Simulation summary

cubic LaP(100)/trigonal Hf2N2S(0001) junction | r2SCAN+rVV10 with HSE06 band edges | band offset VBM(LaP) − VBM(Hf2N2S): 0.875 eV | band offset CBM(LaP) − CBM(Hf2N2S): -0.801 eV
monoclinic Pt6Si5(001)/tetragonal AgYTe2(100) junction | r2SCAN+rVV10 (remark: this method failed a lab check: work of separation) | work of separation (WoS): 1.36 J m-2
fcc Cu(111)/cubic C(111) interface | r2SCAN+rVV10 with HSE06 band edges (remark: this method failed a lab check: a barrier's change between two metals on one substrate) | n-SBH: 4.53 eV | p-SBH: 0.776 eV [measured: Cu on C (diamond): Schottky barrier for holes 1.5 eV (film, (100) face, 298 to 973 K, B-doped about 1e17 cm-3, I-V thermionic emission fit)]
C54 RuAl2(111)/zinc-blende BN(110) junction | r2SCAN+rVV10 with HSE06 band edges | band offset VBM(RuAl2) − VBM(BN): 3.43 eV | band offset CBM(RuAl2) − CBM(BN): -1.77 eV
body-centered cubic Nb(100)/monoclinic GeS2(001) interface | r2SCAN+rVV10 with HSE06 band edges (remark: this method failed a lab check: a barrier's change between two metals on one substrate) | n-SBH: 1.50 eV | p-SBH: 1.96 eV
tetragonal Cu2ZnSiTe4(001)/monoclinic Ga2O3(100) junction | r2SCAN+rVV10 with HSE06 band edges | band offset VBM(Cu2ZnSiTe4) − VBM(Ga2O3): 3.67 eV | band offset CBM(Cu2ZnSiTe4) − CBM(Ga2O3): 0.384 eV
6H SiC(0001)B/cubic HfO2(111) junction | r2SCAN+rVV10 with HSE06 band edges | band offset VBM(SiC) − VBM(HfO2): 1.96 eV | band offset CBM(SiC) − CBM(HfO2): -0.556 eV
Pm-3n W(100) on P63/mmc AlTi4N3(0001) | r2SCAN+rVV10 | work of separation (WoS): 5.64 J m-2 | closest atomic contact across the interface: 2.70 Å | ΔΦ (W relative to AlTi4N3): 0.209 eV
cubic perovskite KTaO3(110)/cubic SrF2(110) junction | r2SCAN+rVV10 | work of separation (WoS): 0.894 J m-2 | closest atomic contact across the interface: 2.45 Å | interface dipole potential: 1.50 eV
bct In(101)/hexagonal Tc(10-11) junction, coincidence cell 3 | r2SCAN+rVV10 | work of separation (WoS): 2.88 J m-2 | closest atomic contact across the interface: 2.78 Å | ΔΦ (In relative to Tc): -0.897 eV
fcc Cu(111)/rhombohedral CaPtF6(01-12) junction, coincidence cell 2 | r2SCAN+rVV10 | closest atomic contact across the interface: 2.05 Å | interface dipole potential: -0.644 eV
monolayer MoTe2 on VSe2 | r2SCAN+rVV10 with HSE06 band edges (remark: this method failed a lab check: a barrier's change between two contacts, against spectra) | n-SBH: 1.19 eV | p-SBH: 0.189 eV
1L-PbO/1L-In2Se3-tet | r2SCAN+rVV10 with HSE06 band edges (remark: this method failed a lab check: barrier for holes) | band offset VBM(In2Se3-tet) − VBM(PbO): -0.0213 eV
1L-PtSe2/1L-Bi2Se3 | r2SCAN+rVV10 with HSE06 band edges (remark: this method failed a lab check: barrier for holes) | band offset VBM(Bi2Se3) − VBM(PtSe2): -0.433 eV
cubic Li2AgSb(110)/tetragonal CuInSe2(110) junction | r2SCAN+rVV10 | work of separation (WoS): 0.724 J m-2 | closest atomic contact across the interface: 2.45 Å | interface dipole potential: -1.30 eV
1L-Mg(OH)2/1L-HfNI | r2SCAN+rVV10 with HSE06 band edges (remark: this method failed a lab check: barrier for holes) | band offset VBM(HfNI) − VBM(Mg(OH)2): 0.472 eV
CuInW2O8 [C2/c, no. 15] | r²SCAN | ρ: 8.06 g/cm^3 | formation energy with respect to competing phases: -8 meV per atom | atomization energy per atom: 5.75 eV/atom
Pm-3m HfIr3(100) on P213 CoSi(100) | r2SCAN+rVV10 | work of separation (WoS): 4.68 J m-2 | closest atomic contact across the interface: 2.25 Å | ΔΦ (HfIr3 relative to CoSi): 0.534 eV
GaAl2N3 [Cm], (010) surface | r2SCAN+rVV10 | specific surface energy: 2.5 J m-2
ML PtSe2 supported on NbS2 | r2SCAN+rVV10 with HSE06 band edges (remark: this method failed a lab check: a barrier's change between two contacts, against spectra) | n-SBH: 1.57 eV | p-SBH: 0.167 eV
Im-3m Na(110) on Im-3m Cr(110) | r2SCAN+rVV10 | work of separation (WoS): 1.53 J m-2 | closest atomic contact across the interface: 2.97 Å | ΔΦ (Na relative to Cr): -1.81 eV
face-centered cubic Pt(110)/monoclinic Bi2In4S9(001) junction | r2SCAN+rVV10 | closest atomic contact across the interface: 2.28 Å | interface dipole potential: 0.451 eV
P-3m1 Ag2F(10-10) on R-3m CuGaO2(01-12) | r2SCAN+rVV10 | closest atomic contact across the interface: 1.94 Å | interface dipole potential: 0.0268 eV
InAl2N3 [Cmc21] | r²SCAN | volume per atom: 12 Å^3/atom
Ca on Si(111) | r²SCAN | interfacial energy per unit area (γ_int): -1.73 J m-2
cubic CoSi2(111)/hexagonal Ru(0001) junction, coincidence cell 2 | r2SCAN+rVV10 | work of separation (WoS): 4.28 J m-2 | closest atomic contact across the interface: 2.28 Å | ΔΦ (CoSi2 relative to Ru): 0.0966 eV
Ga(010)/TaN(11−20) (ε-TaN type) | r2SCAN+rVV10 | interfacial cleavage energy: 1.28 J m-2 | W_ad (capped at 2γ_metal): 1.28 J m-2 | wetting angle θ: 91.8 ° | equilibrium interfacial distance d_0: 1.90 Å
3C-Ag(100)/orthorhombic CaZrO3(010) junction | r2SCAN+rVV10 (remark: this method failed a lab check: work of separation) | work of separation (WoS): 1.02 J m-2
D03 Fe3Si(110)/hexagonal Si3N4(10-10) junction | r2SCAN+rVV10 (remark: this method failed a lab check: work of separation) | work of separation (WoS): 2.75 J m-2
cubic TlBr(110)/cubic BaSnO3(110) junction, coincidence cell 2 | r2SCAN+rVV10 | work of separation (WoS): 1.04 J m-2 | closest atomic contact across the interface: 2.59 Å | interface dipole potential: -0.466 eV
R-3 MnTiO3(0001) on P63/mmc BaAgP(0001) | r2SCAN+rVV10 | work of separation (WoS): 1.09 J m-2 | closest atomic contact across the interface: 2.53 Å | interface dipole potential: 1.16 eV
Cu3Au-type HfIr3(110)/rhombohedral NaScO2(10-14) interface, coincidence cell 2 | r2SCAN+rVV10 with HSE06 band edges (remark: this method failed a lab check: a barrier's change between two metals on one substrate) | n-SBH: 2.45 eV | p-SBH: 3.34 eV